compound  space group  functional  remark  absorption threshold for vertical transitions at α = 1 μm⁻¹ [eV]  calculated absorption onset energy minus bandgap [eV]  absorption threshold for vertical transitions at α = 10 μm⁻¹ [eV]  α_direct at λ = 589 nm [per μm]  ideal solar cell efficiency for a 0.5 μm thick absorber with direct absorption only [%]
C16H15N  P21  r2SCAN+rVV10 shifted to the HSE06 gap  -  3.42  0.05  3.53  0.00  1.6
Ge3MoF9  Cc  r2SCAN+U shifted to the HSE06 gap  -  4.41  0.20  5.13  0.00  0.0
CaRbCsBr4  I4mm  r2SCAN+rVV10 shifted to the HSE06 gap  -  5.63  0.17  6.38  0.00  0.0
Ni2In-type Rb2S  -  r2SCAN+rVV10 shifted to the HSE06 gap  -  3.54  0.43  4.39  0.00  1.9
C6H6O3  P-1  r2SCAN+rVV10 shifted to the HSE06 gap  -  4.07  0.24  4.09  0.00  0.0
CrSO4·5H2O  P-1  r2SCAN+U+rVV10 shifted to the HSE06 gap  -  6.26  2.13  8.44  0.00  0.0
MoGaNa2F8  Cmmm  r2SCAN+U shifted to the HSE06 gap  -  7.00  3.35  7.73  0.00  0.0
ZrCs2Cl8  C2/m  r2SCAN+rVV10 shifted to the HSE06 gap  -  4.27  0.16  4.34  0.00  0.0
Nd2LaNa3Se6  C2/m  r2SCAN+rVV10 shifted to the HSE06 gap  4f levels left out  3.29  0.68  3.36  0.00  1.9
Mo2LaCsO8  P-3m1  r2SCAN shifted to the HSE06 gap  -  5.70  0.05  5.85  0.00  0.0
GdCaNaF6  P3  r2SCAN shifted to the HSE06 gap  -  9.82  0.04  10.21  0.00  0.0
C13H16N2O3Pd  P-1  r2SCAN+rVV10 shifted to the HSE06 gap  -  4.28  0.15  4.69  0.00  0.0
4BS (Pb5O8S)  -  r2SCAN shifted to the HSE06 gap  -  3.72  0.28  4.05  0.00  0.7
NiFeSi2O6  C2/c  r2SCAN+U shifted to the HSE06 gap  -  4.09  0.23  6.08  0.00  0.0
Tl3NaRb4Br8  R-3m  r2SCAN+rVV10 shifted to the HSE06 gap  -  4.43  0.17  5.08  0.00  0.0
InTmLa2O6  P21/c  r2SCAN shifted to the HSE06 gap  4f levels left out  5.98  0.33  6.24  0.00  0.0
SnCaI4  C2/m  r2SCAN+rVV10 shifted to the HSE06 gap  -  3.02  0.22  3.45  0.00  4.2
MgPb2Cs3F9  P-3m1  r2SCAN shifted to the HSE06 gap  -  5.79  0.34  5.88  0.00  0.0
CuBaNaO2  P2/c  r2SCAN shifted to the HSE06 gap  -  4.05  0.33  4.58  0.00  0.0
PbPaF7  P21/m  r2SCAN shifted to the HSE06 gap  -  5.55  0.28  5.79  0.00  0.0
SrBi2O6  P-31m  r2SCAN shifted to the HSE06 gap  -  3.02  0.25  3.60  0.00  4.2
KHF2  R-3m  r2SCAN shifted to the HSE06 gap  -  8.78  0.06  9.68  0.00  0.0
Pb2BiTaO6  R-3  r2SCAN shifted to the HSE06 gap  -  3.40  0.55  3.75  0.00  1.6
PuCo2CsBr8  R-3  r2SCAN+U+rVV10 shifted to the HSE06 gap  -  3.77  0.71  4.99  0.00  0.3
AlBa3Se4Cl  Pnma  r2SCAN+rVV10 shifted to the HSE06 gap  -  4.13  0.35  4.47  0.00  0.0
Ra2CuCl6  P21/c  r2SCAN+rVV10 shifted to the HSE06 gap  -  3.07  0.16  3.13  0.00  1.8
TiGe2O6  C2/c  r2SCAN shifted to the HSE06 gap  -  5.32  0.20  5.43  0.00  0.0
SrBaSiO4  P21/m  r2SCAN shifted to the HSE06 gap  -  6.62  0.30  7.25  0.00  0.0
VSrKCl6  P-31c  r2SCAN+U+rVV10 shifted to the HSE06 gap  -  3.18  0.11  4.58  0.00  0.8
MnCaF4  P4/nbm  r2SCAN+U shifted to the HSE06 gap  -  7.33  1.21  8.77  0.00  0.0
MgMnSnF6  P312  r2SCAN+U shifted to the HSE06 gap  -  5.18  0.67  5.49  0.00  0.0
C12H14Cl4N2Pt  P-1  r2SCAN+rVV10 shifted to the HSE06 gap  -  3.44  0.15  5.26  0.00  1.5